First-principles data

* Y2Se2Te [Immm]: r²SCAN (remark: doubtful) mh* (harmonic average over directions) 0.347 m_e
* NaCaP [#216]: HSE06 (remark: doubtful) mh* (harmonic average over directions) 2.748 m_e
* ScBi₃S₆ [#148]: GGA-PBEsol mh* (harmonic average over directions) 0.842 m_e
* CsPSSe₂ [#71]: GGA-PBEsol (remark: doubtful) mh* (harmonic average over directions) 0.775 m_e
* Al₅P₂AsSb₂ [#160]: r²SCAN mh* (harmonic average over directions) 0.266 m_e
* Pb5S2Se3 [I4/mmm]: BEEF-vdW mh* (harmonic average over directions) 0.170 m_e
* CsBaSb [P4/nmm]: optB88-vdW mh* (harmonic average over directions) 0.935 m_e
* Pb2AlTaO6 [Fm-3m]: mBJ mh* (harmonic average over directions) 0.537 m_e
* Hf3TiRh4Sb4 [P-43m]: EV93 mh* (harmonic average over directions) 0.458 m_e
* Cd3Mg3S2Se4 [P3m1]: r²SCAN mh* (harmonic average over directions) 0.522 m_e
* KNa₅O₂S [#8]: r²SCAN (remark: doubtful) mh* (harmonic average over directions) 6.556 m_e
* TiSiN₂O [#9]: GGA-PBEsol (remark: doubtful) mh* (harmonic average over directions) 1.919 m_e
* In3P2As [Imm2]: TM mh* (harmonic average over directions) 0.115 m_e
* KIrSe₂ [#160]: GGA-PBEsol mh* (harmonic average over directions) 0.917 m_e, GH 32.17 GPa, Hill-averaged Young's modulus 82.25 GPa, elastic tensor component C11 135.9 GPa, elastic tensor component C12 49.43 GPa
* InGaSc₄N₆ [#8]: GGA-PBEsol mh* (harmonic average over directions) 0.485 m_e, GH 57.83 GPa, Hill-averaged Young's modulus 155.0 GPa, Poisson's ratio (Hill) 0.340, longitudinal sound velocity vl (polycrystalline) 7.080 km s⁻¹
* La₃Au₃SbP₂H₃ [#146]: r²SCAN mh* (harmonic average over directions) 0.248 m_e
* RbCdIrBr₄Cl₂ [#5]: TM mh* (harmonic average over directions) 2.282 m_e, mixing energy relative to RbCdIrCl₆ and RbCdIrBr₆ in the P312 structure -2.338 meV/atom
* sodium lanthanum oxide [#160]: GGA-PBEsol mh* (harmonic average over directions) 1.420 m_e
* HfPtO4 [I41md]: LDA mh* (harmonic average over directions) 1.525 m_e
* Cu₂CdCl₄ [#111]: GFN1-xTB (tight binding) (remark: doubtful) mh* (harmonic average over directions) 4.509 m_e
* BaPbBiTaO₆ [#8]: r²SCAN mh* (harmonic average over directions) 0.544 m_e
* ordered ZnS₀.₈Te₀.₂ [#119]: GGA-PBEsol mh* (harmonic average over directions) 0.453 m_e, GH 31.44 GPa, Hill-averaged Young's modulus 82.23 GPa, elastic tensor component C11 124.6 GPa, elastic tensor component C12 33.62 GPa
* Mg3ZnS3Te [R3m]: PBEsol+U (remark: doubtful) mh* (harmonic average over directions) 0.508 m_e
* Sr₃PBr₃ [#221]: SCAN+rVV10 mh* (harmonic average over directions) 0.440 m_e
* YVS₄ [#2]: r²SCAN+D3(BJ) (remark: doubtful) mh* (harmonic average over directions) 1.521 m_e
* Sr2Sn [Fm-3m]: r²SCAN mh* (harmonic average over directions) 0.568 m_e, GH 17.58 GPa, Hill-averaged Young's modulus 43.35 GPa, elastic tensor component C11 57.49 GPa, elastic tensor component C12 11.81 GPa
* NaAlSnSe₄ [#82]: AM05 (remark: doubtful) mh* (harmonic average over directions) 1.681 m_e
* CsBe₄As₃ [#123]: GGA-PBEsol mh* (harmonic average over directions) 0.245 m_e, GH 36.28 GPa, Hill-averaged Young's modulus 87.46 GPa, elastic tensor component C11 132.8 GPa, elastic tensor component C12 7.33 GPa
* AgAlSiTe₄ [#82]: r²SCAN+D4 mh* (harmonic average over directions) 0.323 m_e
* Cd3ZnSe4 [Cm]: GGA-PBEsol mh* (harmonic average over directions) 0.192 m_e, GH 17.15 GPa, Hill-averaged Young's modulus 46.53 GPa, Poisson's ratio (Hill) 0.356, longitudinal sound velocity vl (polycrystalline) 3.703 km s⁻¹, speed of sound (shear waves, polycrystal) 1.749 km s⁻¹
* CaGa₂Te₄ [#66]: r²SCAN mh* (harmonic average over directions) 0.458 m_e, highest Γ-point phonon frequency of the simulation cell 239.5 cm-1
* Ag₂AuTlTiO₄ [#111]: mBEEF mh* (harmonic average over directions) 1.335 m_e